orthorhombic Cu<sub>4</sub>CdHgI<sub>8</sub> (Amm2) was studied in LDA, where its V/N equals 30 A^3/atom.
Within r2SCAN+rVV10, trigonal Sn<sub>2</sub>SiSSe<sub>5</sub> (P3m1) is found to have a V/N of 24 A^3/atom.
tetragonal Mg<sub>2</sub>SSe (I4<sub>1</sub>/amd) was studied in PBEsol, where its V/N equals 19 A^3/atom.
Within PET-OMat-S (machine-learned potential), Cr3PtAu4 (P2/m) (+2.4% uniaxial strain along [100]) (remark: doubtful: it relaxed to a cell whose proportions differ from the given one's by over 8%) is found to have a V/N of 17 A^3/atom.